BaPt2Ge [Pnma] / r2SCAN / ω_p 2.58 eV / v_F,rms 3.68 ×10⁵ m/s / ρ_0 × λ 30.0 ×10⁻¹⁶ Ω m² / lowest Drude plasma frequency 1.82 eV / ω_p,max 3.40 eV / product of resistivity and electron mean free path along the most favourable axis 17.8 ×10⁻¹⁶ Ω m²
Ca3Pd4Bi8 [Pbam] / r²SCAN+rVV10 / ω_p 3.30 eV / v_F,rms 5.45 ×10⁵ m/s / ρ_0 × λ 26.4 ×10⁻¹⁶ Ω m² / lowest Drude plasma frequency 2.46 eV / ω_p,max 4.24 eV / product of resistivity and electron mean free path along the most favourable axis 17.6 ×10⁻¹⁶ Ω m²
Zr3Ga3Al [C2/m] / r2SCAN / ω_p 2.37 eV / v_F,rms 3.01 ×10⁵ m/s / ρ_0 × λ 28.5 ×10⁻¹⁶ Ω m² / lowest Drude plasma frequency 2.15 eV / ω_p,max 2.61 eV / product of resistivity and electron mean free path along the most favourable axis 26.1 ×10⁻¹⁶ Ω m²
Sr2RhO4 [I4_1/acd] / r2SCAN / ω_p 2.01 eV / v_F,rms 2.37 ×10⁵ m/s / ρ_0 × λ 31.5 ×10⁻¹⁶ Ω m² / lowest Drude plasma frequency 0.21 eV / ω_p,max 2.46 eV / product of resistivity and electron mean free path along the most favourable axis 21.1 ×10⁻¹⁶ Ω m²
LaAuGa2 [Cmcm] / r2SCAN / ω_p 3.28 eV / v_F,rms 5.95 ×10⁵ m/s / ρ_0 × λ 29.9 ×10⁻¹⁶ Ω m² / lowest Drude plasma frequency 3.06 eV / ω_p,max 3.52 eV / product of resistivity and electron mean free path along the most favourable axis 27.5 ×10⁻¹⁶ Ω m²
Sn4As6P [Cc] / r²SCAN+rVV10 / ω_p 1.80 eV / v_F,rms 3.56 ×10⁵ m/s / ρ_0 × λ 59.0 ×10⁻¹⁶ Ω m² / lowest Drude plasma frequency 0.99 eV / ω_p,max 2.66 eV / product of resistivity and electron mean free path along the most favourable axis 29.6 ×10⁻¹⁶ Ω m²
Ba3SiBr2 [Immm] / r²SCAN+rVV10 / ω_p 0.48 eV / v_F,rms 2.09 ×10⁵ m/s / ρ_0 × λ 483 ×10⁻¹⁶ Ω m² / lowest Drude plasma frequency 0.40 eV / ω_p,max 0.53 eV / product of resistivity and electron mean free path along the most favourable axis 390 ×10⁻¹⁶ Ω m²
LuTi2Ga4 [I4/mmm] / r2SCAN / ω_p 2.82 eV / v_F,rms 3.26 ×10⁵ m/s / ρ_0 × λ 21.3 ×10⁻¹⁶ Ω m² / lowest Drude plasma frequency 2.73 eV / ω_p,max 2.98 eV / product of resistivity and electron mean free path along the most favourable axis 20.2 ×10⁻¹⁶ Ω m²
La5ScMg4 [P4/mmm] / r2SCAN / ω_p 2.71 eV / v_F,rms 2.99 ×10⁵ m/s / ρ_0 × λ 22.4 ×10⁻¹⁶ Ω m² / lowest Drude plasma frequency 1.76 eV / ω_p,max 3.07 eV / product of resistivity and electron mean free path along the most favourable axis 17.4 ×10⁻¹⁶ Ω m²
Ti2WZn [P4/mmm] / r2SCAN / ω_p 4.48 eV / v_F,rms 3.49 ×10⁵ m/s / ρ_0 × λ 9.07 ×10⁻¹⁶ Ω m² / lowest Drude plasma frequency 3.81 eV / ω_p,max 5.59 eV / product of resistivity and electron mean free path along the most favourable axis 5.92 ×10⁻¹⁶ Ω m²
Mg3ZrIr4 [Im-3m] / r2SCAN / ω_p 5.96 eV / v_F,rms 8.69 ×10⁵ m/s / ρ_0 × λ 12.4 ×10⁻¹⁶ Ω m²
Mn2Pt9Zn [P4/mmm] / r2SCAN / ω_p 4.92 eV / v_F,rms 4.21 ×10⁵ m/s / ρ_0 × λ 9.54 ×10⁻¹⁶ Ω m² / lowest Drude plasma frequency 4.39 eV / ω_p,max 5.16 eV / product of resistivity and electron mean free path along the most favourable axis 8.80 ×10⁻¹⁶ Ω m²
Ba2Pt2Al [R-3m] / r²SCAN+rVV10 / ω_p 3.40 eV / v_F,rms 5.11 ×10⁵ m/s / ρ_0 × λ 23.7 ×10⁻¹⁶ Ω m² / lowest Drude plasma frequency 1.78 eV / ω_p,max 3.97 eV / product of resistivity and electron mean free path along the most favourable axis 18.1 ×10⁻¹⁶ Ω m²
Zr5MoN6 [C2/m] / r2SCAN / ω_p 5.39 eV / v_F,rms 5.68 ×10⁵ m/s / ρ_0 × λ 10.2 ×10⁻¹⁶ Ω m² / lowest Drude plasma frequency 4.50 eV / ω_p,max 6.65 eV / product of resistivity and electron mean free path along the most favourable axis 7.10 ×10⁻¹⁶ Ω m²
CaIrO3 [P6_322] / r2SCAN / ω_p 2.72 eV / v_F,rms 2.99 ×10⁵ m/s / ρ_0 × λ 25.1 ×10⁻¹⁶ Ω m² / lowest Drude plasma frequency 0.57 eV / ω_p,max 4.64 eV / product of resistivity and electron mean free path along the most favourable axis 9.33 ×10⁻¹⁶ Ω m²
V3S [P4_2/nbc] / r2SCAN / ω_p 1.87 eV / v_F,rms 1.66 ×10⁵ m/s / ρ_0 × λ 25.9 ×10⁻¹⁶ Ω m² / lowest Drude plasma frequency 1.81 eV / ω_p,max 1.98 eV / product of resistivity and electron mean free path along the most favourable axis 25.1 ×10⁻¹⁶ Ω m²
Y7Ni2Se2 [Imm2] / r2SCAN / ω_p 1.93 eV / v_F,rms 2.30 ×10⁵ m/s / ρ_0 × λ 33.3 ×10⁻¹⁶ Ω m² / lowest Drude plasma frequency 1.01 eV / ω_p,max 2.99 eV / product of resistivity and electron mean free path along the most favourable axis 14.9 ×10⁻¹⁶ Ω m²
Ca2Pt6AlB [R-3m] / r2SCAN / ω_p 3.96 eV / v_F,rms 5.17 ×10⁵ m/s / ρ_0 × λ 17.0 ×10⁻¹⁶ Ω m² / lowest Drude plasma frequency 3.81 eV / ω_p,max 4.03 eV / product of resistivity and electron mean free path along the most favourable axis 16.0 ×10⁻¹⁶ Ω m²
rock-salt EuS [Fm-3m] / r²SCAN+rVV10 / ω_p 1.19 eV / v_F,rms 1.97 ×10⁵ m/s / ρ_0 × λ 78.0 ×10⁻¹⁶ Ω m² / transport spin polarization 45 %
SrMg2Rh [Cmcm] / r2SCAN / ω_p 3.97 eV / v_F,rms 5.47 ×10⁵ m/s / ρ_0 × λ 18.9 ×10⁻¹⁶ Ω m² / lowest Drude plasma frequency 3.27 eV / ω_p,max 4.72 eV / product of resistivity and electron mean free path along the most favourable axis 15.4 ×10⁻¹⁶ Ω m²
Ni2FeGa [P4/mmm] / r2SCAN / ω_p 5.29 eV / v_F,rms 5.74 ×10⁵ m/s / ρ_0 × λ 11.3 ×10⁻¹⁶ Ω m² / lowest Drude plasma frequency 5.25 eV / ω_p,max 5.31 eV / product of resistivity and electron mean free path along the most favourable axis 9.43 ×10⁻¹⁶ Ω m²
SrMg2RhGa [P4/mmm] / r2SCAN / ω_p 3.46 eV / v_F,rms 4.91 ×10⁵ m/s / ρ_0 × λ 22.8 ×10⁻¹⁶ Ω m² / lowest Drude plasma frequency 3.21 eV / ω_p,max 3.91 eV / product of resistivity and electron mean free path along the most favourable axis 17.3 ×10⁻¹⁶ Ω m²
Sr3Zn2Si4 [C2/m] / r2SCAN / ω_p 2.38 eV / v_F,rms 4.67 ×10⁵ m/s / ρ_0 × λ 45.2 ×10⁻¹⁶ Ω m² / lowest Drude plasma frequency 1.15 eV / ω_p,max 3.25 eV / product of resistivity and electron mean free path along the most favourable axis 27.5 ×10⁻¹⁶ Ω m²
VNiZn [Pmmn] / r2SCAN / ω_p 4.14 eV / v_F,rms 3.57 ×10⁵ m/s / ρ_0 × λ 11.9 ×10⁻¹⁶ Ω m² / lowest Drude plasma frequency 3.03 eV / ω_p,max 5.04 eV / product of resistivity and electron mean free path along the most favourable axis 7.62 ×10⁻¹⁶ Ω m²